First-principles data

SG4 gives the (001) face of PtNiZn3 (C2/c, monoclinic) (4.3 Å thick film) (remark: doubtful: it includes the strain energy of another functional's geometry) a specific surface energy of 1.47 J m⁻².